Calculated properties

r²SCAN+rVV10 predicts that the reaction CH3* + H* → CH4(g) (recombinative desorption) at two bonded surface atoms (Al-CH3 and N-H) on otherwise bare GaN(10-10) (1.32 nm² slab cell) has a C-H distance at the transition state (a bond that the reaction forms) of 1.39 Å, a Al-C distance at the transition state (a bond that the reaction breaks) of 2.12 Å, a N-H distance at the transition state (a bond that the reaction breaks) of 1.44 Å and a lower bound on the transition state's imaginary frequency of 1401 cm-1. scalar-relativistic PBE0 gives the Lu–Bi pair (neutral atoms, isolated) (CM-frame energies, classical scattering off the repulsive wall of the lowest electronic state found) (remark: not checked against measurements) a momentum-transfer cross section (at 100 eV) of 6.02 Å², a momentum-transfer cross section (at 300 eV) of 3.89 Å², a momentum-transfer cross section (at 1000 eV) of 2.27 Å² and a momentum-transfer cross section (at 3000 eV) of 1.32 Å².